DFT results

Compound & Symmetry & Case & Functional & Remark & Result \\
\hline
Y$_2$PdAg & P4/mmm, No. 123 & (110) in-plane biaxial strain of -2% & r2SCAN & - & lattice parameter a 3.549 angstrom; c-axis length 7.047 angstrom; density 7.342 g cm⁻³; mean nearest-neighbor separation 3.000 angstrom; d$_{min}$(Ag–first shell) 3.074 angstrom; longest Ag bond length in the first coordination shell 3.549 angstrom \\
LuScTe & P4/nmm, No. 129 & - & SOGGA & - & V/N 22.9 Å³ per atom \\
Ti$_3$WCo$_2$ & P4/mmm, No. 123 & - & optB88-vdW & - & DOS within ~0.4 eV of E$_F$ 0.979 states/eV per atom \\
Ta2NbAsSb2 & Amm2 & - & PBEsol & - & formation energy -0.25 eV atom⁻¹ \\
Ti$_4$SiO & P2/m, No. 10 & - & LDA & - & V/N 13.4 Å³ per atom \\
Rb$_3$CuI$_2$ & Immm, No. 71 & (001) in-plane biaxial strain of +0.5% & MACE-MPA-0 (machine-learned potential) & - & V/N 49.0 Å³ per atom \\
YHf$_2$ & R$\bar{3}$m, No. 166 & - & HSE06 & - & formation energy 0.13 eV atom⁻¹ \\
Zr3TiCo4Si4 & I4mm & - & r2SCAN & - & V/N 14.5 Å³ per atom \\
AgIn2NiBiSb & C2 & at 2 GPa & GAM & - & V/N 22.2 Å³ per atom \\
Na$_2$MoO$_2$S$_2$ & C2/c, No. 15 & - & HSE06 & - & lowest optical-branch frequency at the BZ center (negative for an imaginary mode) 49.46 cm⁻¹ \\
YNi2SiP & I4mm & - & HSE06 & - & DOS within ~0.2 eV of E$_F$ 0.298 states/eV per atom \\
Bi2OS2 & P4/nmm & +1.5% biaxial strain in the (110) plane & r²SCAN+D3(BJ) & without LO-TO splitting & ω$_{max}$(Γ) 477 cm⁻¹ \\